DFT results

Task: estimate the HSE06 + SOC result for orthorhombic YPtGe2 (yttrium platinum germanide) (space group Immm).
Answer: ratio of electrical conductivity to relaxation time at 300 K without doping 230 ×10¹⁸ per Ω m s, ratio of electrical conductivity to relaxation time at 600 K without doping 230 ×10¹⁸ per Ω m s and ratio of electrical conductivity to relaxation time at 900 K without doping 230 ×10¹⁸ per Ω m s

Task: estimate the r²SCAN + SOC result for tetragonal Sr2AgCuSe2F2 (space group P-4m2).
Answer: ratio of electrical conductivity to relaxation time at 900 K without doping 0.00077 ×10¹⁸ per Ω m s